At the rev-vdW-DF2 level, the band of the Hf-O stretch of O bonded to Hf and La (mixed with the motion of the slab's own bonds; one mode per cell) at the reacting site after the step La-O-H* + Hf(NMe2)4 → La-O-Hf(NMe2)3* + HNMe2 (earlier: LaCp3 binds at O-H and loses Cp as CpH, then H2O replaces the grafted group's Cp with OH, releasing CpH (twice)) on α-cristobalite SiO2(101) with 4.9 single silanols per nm² (1.6 nm² cell) (remark: such values missed their lab check in r2SCAN+rVV10; other bonds also changed, which the equation doesn't show; the product may have lower forms; less sure, as it couples to atoms that were held) shows a ν̃_harm of 712 cm^-1.